crystal, symmetry, method, remark, result
orthorhombic K2 O3 Ti1, Pna21, r2SCAN+rVV10, without LO-TO splitting, highest zone-center phonon frequency 844 cm-1
tetragonal Br4 Cs1 Mn1, P4/mbm, r2SCAN+U+rVV10, -, formation energy -1.22 eV/atom